DFT results

r2SCAN meta-GGA run on Ni4YP2 (P42/mnm, no. 136) finished: net spin moment = 0.00 Bohr magnetons per atom
r2SCAN meta-GGA run on Co2BiO6 (P-31m, no. 162) finished: volume per atom = 10.5 Å^3/atom
spin-polarised G0W0 from HSE06 run on double perovskite strontium copper tellurate finished: height of the lowest empty d state above the conduction band bottom from one-shot GW on top of HSE06 = 0.00 eV
r2SCAN meta-GGA run on Zr4Zn2O (C2/m), (31-1) surface finished: specific surface energy = 1.64 J m-2
r²SCAN+U run on CuNbO3F (P-1) finished: maximum local magnetic moment = 0.73 μ_B, μ_0M = 0.00 T, lowest energy among non-FM spin configurations, referenced to FM = -2 meV per magnetic atom
derived from VASP (r²SCAN) and from the RPA on formation and cohesion (on r²SCAN's orbitals) run on PtLi2 (P6/mmm, no. 191) finished: abs(ΔE_f(RPA) − ΔE_f(DFT)) = 0.051 eV atom⁻¹
r2SCAN meta-GGA run on WBa3N4 (Pbca, no. 61) finished: computed electronic band gap = 2.26 eV
r2SCAN meta-GGA run on (110) thortveitite-type indium pyrosilicate surface finished: E_vac − E_VBM = 7.58 eV
r2SCAN meta-GGA run on CoFe6Ge (R-3m, no. 166) finished: volume per atom = 11.8 Å^3/atom
r2SCAN meta-GGA run on (110) BeMgTe2 surface (I-42d, no. 122) finished: specific surface energy = 0.38 J m-2
r2SCAN meta-GGA run on ErMg3Ni8 (R3m), (01-18) surface, no spin finished: specific surface energy = 1.91 J m-2
r²SCAN fit to orders, Monte Carlo run on L10 platinum manganese, transition: Néel finished: Néel temperature from energy mapping = 722 K; vs experiment: Néel temperature 970 K
r²SCANh run on half-Heusler TiRhSb (F-43m) finished: computed electronic band gap = 1.50 eV
DD-r²SCANH with spin-orbit coupling run on BP4S3Br3 (P21/m, no. 11) finished: smallest vertical gap relative to the band gap E_g, both from DD-r2SCANH = 0.03 eV
HSE06 hybrid DFT run on gadolinium digermanate (Gd2Ge2O7) (P1, no. 1) finished: computed lowest direct bandgap = 5.21 eV
spin-polarised G0W0 from HSE06 (with r²SCAN+U's spin-orbit coupling added) run on Cu(AsF6)F (Imma) finished: CBM spin splitting (G0W0+SOC, HSE06 starting point) = 0.00 eV, E_g (HSE06+G0W0+SOC) = 8.21 eV, separation between the CBM and the lowest empty d state in spin-orbit-corrected one-shot GW starting from HSE06 = 0.00 eV